Simulation summary

Within PBEsol, an isolated Bi atom adsorbed at the B-type ledge of Ir(111) (triangular microfacet geometry) is found to have an energy change for attachment to the step from the lower terrace, relative to the terrace site of -0.678 eV.

Within ωB97X-D3(BJ), the gas-phase ligand exchange GeH2(CH2CH3)2 + Zn(C2H5)2 → GeH(CH2CH3)3 + ZnH(C2H5) is found to have a Ge-C bond length in the first product (bond formed by the reaction) of 1.96 Å, a Mayer bond index for the Ge-C bond formed in the first product of 1.03, a partial atomic charge (Hirshfeld) on Ge in product 1 of 0.34 e, a new Zn–H bond length in the second product of 1.54 Å, a Mayer bond order of the new Zn-H bond in the second product of 0.94 and a Hirshfeld partial charge q(Zn) in the second product of 0.41 e.

F on O's site next to N on O's site in ZrSiO4 [I41/amd] (charge 0) was studied in r2SCAN (remark: such values missed their lab check, which had only other elements), where its initial-state ΔBE(Zr 3d) vs. defect-free crystal (single atom at r = 2.0 Å from defect center) equals -0.31 eV, its initial-state ΔBE(Zr 3d) vs. defect-free crystal (single atom at r = 3.3 Å from defect center) equals -0.50 eV and its initial-state ΔBE(Zr 3d) vs. defect-free crystal (single atom at r = 3.4 Å from defect center) equals 0.26 eV.

Within ωB97M-V/C-PCM//B3LYP-D4, Si–O bond cleavage in the silicon oxynitride cluster model Si(NH<sub>2</sub>)<sub>3</sub>-OSiH<sub>3</sub> by H<sub>3</sub>PO<sub>4</sub> together with H<sub>3</sub>O⁺ in aqueous solution (with 3 extra water molecules treated explicitly, 1 mol L⁻¹ preassembled etchant, via an associative pathway) (remark: this method missed its lab check) is found to have a G(INT3, adduct) − G(separated reactants) at 25 °C of -139.0 kJ/mol, a G<sub>rel</sub> of TS4 (Si-O scission, H transfer, T = 25 °C, isolated reactants as zero) of -54.4 kJ/mol and a ΔG(separated reactants → product complex) at 25 °C of -73.5 kJ/mol.

One impact of a neutral 25 eV Ar atom on β-Si3N4(0001) with 6.0 NH2 and 6.0 NH per nm², after 4.0 exchanges per nm² of NH2 for Cl (incident along the normal, on a line that passes 1.45 Å from Cl 0.3 Å above the top and 1.65 Å from H 0.8 Å below the top, slab at 0 K) was studied in r2SCAN molecular dynamics (remark: one trajectory, not a mean), where its kinetic energy of the retained atoms at the end of the 495 fs run equals 3.26 eV, its net potential energy gained by the end of the 495 fs simulation equals 3.67 eV and its heat carried away to the surrounding material via damping during the entire 495 fs simulation equals 15.97 eV.

Cd<sub>Ga</sub>-N<sub>P</sub> in 3C-gallium monophosphide (charge -1, atom: Ga with 1 N at 1.99 Å and 3 P at 2.39 to 2.42 Å, 2.0 Å from the defect) was studied in PBEsol ΔSCF on r2SCAN geometries (remark: such values missed their lab check, which had only other elements; one k-point can split like atoms by about 0.3 eV), where its Ga 2p core-level binding energy shift from the defect-free crystal equals -0.16 eV.

oxygen vacancy (V_O) in the vicinity of the HfSiO<sub>4</sub>/Si(001) interface (defect 5.6 Å deep in amorphous HfSiO<sub>4</sub> from its interface (no. 1) with the top surface of (001)-oriented Si, at a site with bonds to 1 Hf and 1 Si) was studied in HSE06 (remark: one site in one model), where its M<sub>tot</sub> (spin) for charge state +1 equals 1 Bohr magnetons, its shortest Si-Hf distance across the vacancy in charge state +1 equals 3.84 Å and its peak single-atom spin from Hirshfeld population analysis, on Si, in the +1 charge state equals 0.57 Bohr magnetons.

the bond-breaking step ZnCl<sub>2</sub>* → ZnCl* + Cl* on zinc-precovered ruthenium (0001), 15.7 Zn nm⁻² (in-plane cell area 1.02 nm²) was studied in RPBE//rev-vdW-DF2, where its activation barrier relative to the adsorbed reactant equals 0.05 eV, its activation barrier for the back reaction starting from separately adsorbed products equals 0.13 eV and its E<sub>a</sub>,app (from the gas-phase reactant) equals -0.08 eV.

Within RPBE on rescaled r2SCAN geometries, the B<sub>i</sub> defect in gold (Au) [Fm-3m, no. 225] (lowest-energy site, B coordinated by 6 Au, B from B<sub>2</sub>H<sub>6</sub> with H<sub>2</sub> released) (remark: the same calculation in r2SCAN missed its lab check on heats of solution) is found to have a heat of solution without zero-point correction of 1.90 eV and an energy of dissolution (r2SCAN ZPVE included) of 1.56 eV.

Within optB88-vdW//rev-vdW-DF2, the loss of one H atom from adsorbed CHNH to the Al/Ru-terminated RuAl(110) surface, leaving CNH* and H* (remark: the same calculation in rev-vdW-DF2 missed its lab check) is found to have an activation barrier relative to the adsorbed reactant of 0.83 eV.

Within r2SCAN, an O atom (bonded to 1 Ga and 2 Zn; 3.42 Å from the defect) at interstitial H (charge +1; as a hydroxyl; nearest metals Ga at 2.4 Å, Zn at 2.4 Å, Ga at 3.0 Å, Zn at 3.1 Å and Zn at 3.5 Å) in amorphous Ga-Zn oxide (Ga:Zn = 1:1) (remark: not checked against measurements; a learned potential made the glass; without the cell's charged background, about 0.2 eV higher per unit of positive charge; with the core hole its sign may differ) is found to have a ΔE<sub>B</sub>(O 1s, initial state) with respect to the pristine-film O average of -0.12 eV and an initial-state O 1s core-level binding energy shift relative to the same atom in the defect-free structure of 0.01 eV.

A C atom (in C2H5Al; bonded to 3 H and C) of the adsorbed product of the step O-H* + O-AlEt2* → (O)2AlEt* + C2H6 (earlier: AlEt3 monomer binds at O-H and loses Et as C2H6) on non-crystalline InGaZnO<sub>4</sub> carrying 6.9 OH per nm² of surface (0.86 nm⁻² coverage) was studied in HSE06 ΔSCF on r2SCAN+rVV10 geometries (remark: its lab check passed, but had no case like this; one small patch, and a learned potential made the glass; the surface is metastable, as it has a lower form; the product may have lower forms), where its C 1s core ionization energy (relative to the vacuum level of the surface with no adsorbate, calibrated using one experimental peak) equals 289.02 eV.

Within HSE06 on r2SCAN+rVV10 geometries, an isolated slab with 6 metal-atom layers built from bulk ferroelectric Pca21 HfO<sub>2</sub> in the (011) orientation (polar along c, added OH⁻/H⁺ ion pairs at 1 per 37 Å² cell, anion on the positive face and cation on the negative) (remark: not checked against measurements; the bare film is only metastable; sensitive to the arrangement of H) is found to have an ionisation energy minus that of the adsorbate-free film (taken from the bulk valence band edge, mean of both sides) of 0.22 eV.

the gas-phase protolysis Ni(acac)2 + (CH3)3CNH2 → Ni((CH3)3CNH)(acac) + Hacac (Hacac: acetylacetone (enol), acac: acetylacetonate) was studied in ωB97X-D3(BJ), where its second reactant's reacting H–N bond length equals 1.02 Å and its Mayer bond order of the second reactant's reacting hydrogen–nitrogen bond equals 0.99.

Within transition-state theory with Eckart tunneling on ωB97M-V//ωB97X-D3(BJ), the protolysis reaction AlH(CH3)2(g) + (CH3)2NNH2(g) → Al(CH3N(CH3)NH)(CH3)2(g) + H2(g) (remark: this method missed its lab check on rates) is found to have a common logarithm of the high-pressure limiting rate coefficient in cm³ molecule⁻¹ s⁻¹ at 100 °C of -15.8, a common logarithm of the high-pressure limiting rate coefficient in cm³ molecule⁻¹ s⁻¹ at 200 °C of -15.7, a common logarithm of the high-pressure limiting rate coefficient in cm³ molecule⁻¹ s⁻¹ at 300 °C of -15.6 and a common logarithm of the high-pressure limiting rate coefficient in cm³ molecule⁻¹ s⁻¹ at 400 °C of -15.4.

Within r2SCAN ΔSCF on HSE06 geometries, an O atom (bonded to 2 Si at 1.65 Å with an angle of 125°; 2.5 Å from the defect's centre; 1.4 Å into the Si0.75Ge0.25 from the interface) at interstitial H (charge 0; spin moment 1 μB; 0.6 Å into the amorphous SiO2 from the interface) in a stack of SiO<sub>2</sub> on (001)-oriented Si<sub>0.75</sub>Ge<sub>0.25</sub> strained to match the silicon lattice (remark: atoms' shifts narrowly missed their lab check; one small model of the interface; the alloy is an ordered stand-in; the mean of any spin-split line; includes a wider rearrangement of the stack; includes this model's interface dipole) is found to have an O 1s core-level shift with respect to the mean binding energy in the interior of a-SiO<sub>2</sub> without the defect of -1.32 eV.

C on P's site at the In core of the 90° Shockley partial in InP [F-43m] (Burgers vector 1/6⟨112⟩, line along ⟨110⟩, glide plane (111), core structure: glide set, with the double-period reconstruction, one defect per 16.7 Å of line) was studied in r2SCAN (remark: this method missed its lab check in Si; includes the potential of a charged line, which depends on the cell), where its defect–dislocation binding energy at E<sub>F</sub> = E<sub>V</sub> + 0.54 eV, positive for attraction equals 0.63 eV and its defect–dislocation binding energy at E<sub>F</sub> = E<sub>V</sub> + 1.03 eV, positive for attraction equals -0.14 eV.

A C atom (bonded to H and 2 C; one of 3 alike) of intact adsorbed pyridine on adsorbate-free Si(100) with buckled Si-Si dimers in a p(2×2) arrangement (0.85 nm⁻² coverage) was studied in r2SCAN ΔSCF on r2SCAN+rVV10 geometries (remark: not checked against measurements; less sure, as electrons probably drifted into a level that the hole pulls down), where its C 1s core-electron binding-energy shift relative to C bonded to H and 2 C in pyridine vapor, mean over 3 such atoms equals -0.31 eV and its final-state (screening) part of the C 1s shift (relative to C bonded to H and 2 C in gaseous pyridine, a mean over 3 such atoms) equals -2.16 eV.

an As vacancy near the heterointerface of In<sub>0.5</sub>Ga<sub>0.5</sub>P grown pseudomorphically on GaAs(001) (7.7 Å into the GaAs from interface 1, at a site bonded to 4 Ga, Fermi level at the VBM of GaAs, against grey As) was studied in HISS (remark: one site in one model; the defect moves or rebonds away from this site; not converged with the cell's size; not checked against measurements), where its formation energy for a defect charge of -2 equals 6.53 eV and its formation energy for a defect charge of -3 equals 7.35 eV.

the reaction of Si(OCH<sub>3</sub>)<sub>2</sub>(OH)<sub>2</sub> with H<sub>2</sub>O to form Si(OCH<sub>3</sub>)(OH)<sub>3</sub> and CH<sub>3</sub>OH in the gas phase was studied in transition-state theory with Eckart tunneling on PBE0-D3(BJ)//ωB97X-D3(BJ) (remark: the same calculation in ωB97M-V missed its lab check on rates), where its common logarithm of the high-pressure limiting rate coefficient in cm³ molecule⁻¹ s⁻¹ at 100 °C equals -25.5, its common logarithm of the high-pressure limiting rate coefficient in cm³ molecule⁻¹ s⁻¹ at 200 °C equals -23.3, its common logarithm of the high-pressure limiting rate coefficient in cm³ molecule⁻¹ s⁻¹ at 300 °C equals -21.8 and its common logarithm of the high-pressure limiting rate coefficient in cm³ molecule⁻¹ s⁻¹ at 400 °C equals -20.7.

Within r2SCAN ΔSCF on r2SCAN+rVV10 geometries, a surface O atom (bonded to Si, and to C of the adsorbate; level with the adsorbate-free surface's top heavy atom) beside reacted CF2 (turned into CHF2 (with H from the slab, on O)) on 4H-SiC(0001) surface with one OH bonded to each topmost Si atom (1.02 nm⁻² coverage) (remark: an idealized termination; other products may be lower) is found to have an O 1s core ionization energy (relative to the vacuum level of the surface with no adsorbate, calibrated using one experimental peak) of 537.55 eV.

TiF4 adsorbed on Al-terminated γ-TiAl(110) precovered with 6.6 C2H5 per nm² (1.37 nm² cell) was studied in rev-vdW-DF2 (remark: the surface itself rearranges; the layer rearranges into a higher form than its reference, and a lower one may exist; may include a further rebuilding of the surface), where its net atoms-in-molecules (AIM) charge of the adsorbate equals -1.48 e, its work-function difference between the surface with and without the adsorbate equals 0.09 eV and its upper end of the adsorbate's harmonic vibrational spectrum equals 599 1/cm.

Within r2SCAN+rVV10, a rearranged form of hydroxylated tetragonal SrTiO3(001), SrO-ended, with OH that bridge two Sr and lattice OH, after adsorbing 5.0 HF per nm² (1.21 nm² cell) (remark: a rebuilt layer, which a real surface needn't reach; from a provisional projection) is found to have a mean ICOHP in the starting surface of the titanium–oxygen back bonds that remain intact, surface Ti subsequently bonded to 1 added F of -4.83 eV and an average Ti-O back-bond ICOHP after surface modification (unbroken bonds, surface Ti with 1 added F) of -4.94 eV.

interstitial H near the interface of HfO2 on Si(001) (0.8 Å into the amorphous HfO2 from interface 2, the lower (001) face of Si against HfO2, bonded to 1 O at charge +1, bonded to 2 Hf at charge -1, Fermi level at the VBM of Si, against H2 molecules) was studied in HSE06 (remark: one site in one model; not checked against measurements), where its formation energy for a defect charge of +1 equals -0.68 eV.

The Pd<sub>i</sub> defect in ordered InAs<sub>0.25</sub>P<sub>0.75</sub> [P-43m, no. 215] (ordered alloy, elemental reference states for all atomic chemical potentials) was studied in HSE06 (remark: a lower state may be missing; a hybrid suits this metal reservoir poorly; not checked against measurements), where its defect formation energy at mid-gap equals 0.41 eV, its lowest-formation-energy charge state at midgap equals 0.00 e, its E<sub>form</sub> at the VBM (q = +1) equals 0.27 eV and its E<sub>form</sub> at the VBM (q = 0) equals 0.41 eV.

In_5 cluster on monolayer MoSe<sub>2</sub> (most stable configuration found, no reaction with the surface) was studied in r2SCAN+rVV10 (remark: this method missed its lab check; a larger cell may hold a lower, longer shape; the program warned about an electronic state), where its energy per atom to break the cluster up completely into isolated adatoms on the surface equals 0.56 eV, its detachment energy of one atom to an isolated adatom equals 0.64 eV, its cluster binding energy per atom with respect to atoms in vacuum (> 0 if bound) equals 1.78 eV and its fragmentation energy, N → 3 + 2 atoms, both fragments adsorbed equals 1.56 eV.

Within r2SCAN ΔSCF on r2SCAN+rVV10 geometries, a surface Ta atom (bonded to 5 N, and to Cl and Mo of the adsorbate; 0.4 Å below the adsorbate-free surface's top heavy atom; one of 2 alike) beside intact adsorbed MoCl5 on structurally distorted (100)-oriented cubic TaN with a bare surface (0.65 nm⁻² coverage) (remark: its lab check passed, but had no case like this; the thin slab distorts; the surface is metastable, as it has a lower form; may be in another magnetic state; the slab is probably too thin, so it may be 0.4 eV off; its calibration, in a metal, may not carry over) is found to have a Ta 4f7/2 core-level binding energy relative to E<sub>F</sub> (calibrated against one experimental peak) of 24.11 eV.

An ordered monolayer of the phosphonic acid C6H7O3P (R-PO(OH)2 → RPO3H* + H*, R = phenyl, H* on a surface anion) on clean hexagonal La<sub>2</sub>O<sub>3</sub>(0001) (areal density 2.99 nm⁻², 2-molecule supercell) was studied in optB88-vdW on rev-vdW-DF2 geometries (remark: this kind of calculation missed its lab check; such changes were mostly too negative; protons moved, so the layer isn't quite the equation's product; includes a rearrangement of the surface), where its ΔΦ (vacuum level shift, no band bending) equals -0.63 eV.

Within HSE06 on r2SCAN+rVV10 geometries, Li-doped rocksalt Zn<sub>0.67</sub>Mg<sub>0.33</sub>O with 8.33% cation substitution and charge-compensating vacancies on 4.17% of the oxygen sites (zero external stress, random alloy modelled by one Zn<sub>28</sub>Mg<sub>16</sub>Li<sub>4</sub>O<sub>46</sub> SQS) (remark: not checked against measurements) is found to have a VBM position with the wurtzite VBM as zero, anion-aligned of 0.45 eV and a CBO with respect to the wurtzite phase (anion-aligned, positive if higher than in wurtzite) of -0.12 eV.

An O atom (bonded to 1 In, 1 Ga and 1 Zn; 3.01 Å from the defect) at an O vacancy with one H 2.5 Å away (charge -1; as H on metal; the missing O was bonded to 2 In, 1 Ga and 1 Zn; the metals nearest to the vacant site are In at 1.6 Å, Ga at 1.7 Å, Zn at 2.3 Å, In at 2.6 Å and In at 3.5 Å) in amorphous oxide with a metal composition of In:Ga:Zn = 2:3:1 was studied in r2SCAN (remark: such values missed their lab check; a learned potential made the glass; metals trap two of the electrons, and in HSE06 such forms are almost never as stable as charge +1), where its nuclear quadrupole coupling constant C_Q of ¹⁷O equals 5.37 MHz and its quadrupole asymmetry parameter η equals 0.42.

Within r2SCAN, an O atom (bonded to 2 Ga and 1 Zn at 1.82 to 2.03 Å) (the lower in coupling of 2 such) in amorphous oxide of Ga and Zn in the atomic ratio 2:1 (pristine, quenched model 3) (remark: such values missed their lab check; a learned potential made the glass; the sign means little, as η is near 1) is found to have a nuclear quadrupole coupling constant C_Q of ¹⁷O of -5.14 MHz and a quadrupole asymmetry parameter η of 1.

Si on the W site at the (103)[010] symmetric tilt grain boundary in C11b WSi<sub>2</sub> (one antisite atom per 1.00 nm²) was studied in PBEsol (remark: not checked against measurements), where its lowest segregation energy, referenced to a substitutional site in bulk WSi<sub>2</sub> (negative values favour segregation) equals -1.36 eV.